DFT results

DFT-r2SCAN predicts that the point defect $\mathrm{Sb_{Se}}$ in tetragonal Mg3 S1 Se2 in I$\bar{4}$m2 (25% Sb doping) has a lattice constant a of 4.090 Å, a c lattice constant of 18.71 Å, an avg. dopant–NN distance (4 neighbors) of 2.759 Å and an atomic volume change ΔΩ/Ω$_{0}$ of 4.705 %.